Task: estimate the DFT (r2SCAN) result for the CrN (111) surface (F-43m, #216).
Answer: surface formation energy 1.52 J m-2

Task: estimate the DFT-PBEsol result for the (001) surface of V4AlC4 (I4/m).
Answer: surface formation energy 1.76 J m-2